First-principles data

LDA gives Sn<sub>3</sub>Pt<sub>4</sub>Y<sub>4</sub>Ge [P-43m] (remark: doubtful: it includes the strain energy of another functional's geometry) a mixing enthalpy with respect to F-43m YPtSn and F-43m YPtGe of 9.343 meV atom⁻¹. PBEsol predicts that SnPt<sub>4</sub>Y<sub>4</sub>Ge<sub>3</sub> [P-43m] (remark: doubtful: the cell and its end members may not have kept one structure) has a mixing enthalpy with respect to F-43m YPtSn and F-43m YPtGe of 9.780 meV atom⁻¹.